We ran r2SCAN on Co3Si2Ge2 in Cm and found that its Ge–neighbour distance averaged over the 5 closest atoms is 2.401 Å and its Si–neighbour distance averaged over the 5 closest atoms is 2.353 Å.
We ran r2SCAN on Co3SiGe3 in Cm and found that its Ge–neighbour distance averaged over the 5 closest atoms is 2.416 Å and its Si–neighbour distance averaged over the 5 closest atoms is 2.357 Å.
We ran r2SCAN on triclinic Ti₂Co₃NiSiGe₃ in P1, no. 1 and found that its Ge–neighbour distance averaged over the 5 closest atoms is 2.297 Å.